Calculated properties

Compound & Case & Functional & Remark & Result \\
\hline
Si dangling bond (O_3≡Si•) near the nitrided SiO$_{2}$/Si(110) interface & 6.1 Å deep in a-SiO$_{2}$, measured from interface 1 & HSE06 & one site in one model; a lower electronic state wasn't relaxed; a little of the charge lies in the stack's own bands; has a partly filled orbital; this method missed its lab check & effective correlation energy U for defect charge q = 0 1.70 eV \\
V_Si near the interface of SiO$_{2}$ on the polar faces of 4H-SiC & in 4H-SiC, 6.4 Å from C-face SiO$_{2}$/4H-SiC(000$\bar{1}$) interface 2, site coordinated by 4 C & r2SCAN & one site in one model; the same calculation in HSE06 missed its lab check & effective correlation energy U for defect charge q = -2 0.34 eV; effective correlation energy U for defect charge q = -3 0.47 eV \\